Ba-Ni-Ga compound Ba₃Ni₄Ga₄ (I-43m, no. 217); PBE; unit-cell parameter a: 7.773 angstrom
gallium sulfide GaS, ultrathin sheet; r2SCAN (remark: without LO-TO splitting); highest optical phonon frequency at Γ: 374 cm^-1
Nb-W-Co compound NbWCo₆ (P-6m2, no. 187), -1.2% equibiaxial strain in (0001); r2SCAN+rVV10; theoretical band-gap energy: 0.00 eV
Ga₃InSe₃Te (P3m1, no. 156), +2% axial strain in the [11-20] direction; B3LYP (remark: doubtful: the step to a band edge, which was taken from another method's bands, may not hold here); theoretical Eg^dir: 0.806 eV
As₄CrMn₇P₂ (Cm, no. 8); PBE; net magnetization: 0.00 μ_B/atom
GeHf₂O₆ (C222, no. 21), -1% equibiaxial strain in (100); CHGNet 0.3.0 (machine-learned potential); strain energy: 0.759 meV atom⁻¹; half-trace of the in-plane stress tensor (compression negative): -0.551 GPa
GeSe, ultrathin sheet, -2% in-plane biaxial strain; HSE06@PBE (remark: doubtful: the k-points may have missed a band edge, or a crossing of bands); theoretical band-gap energy: 0.99 eV
CdSSeZn (R3m, no. 160); LDA; formation energy: -0.68 eV atom⁻¹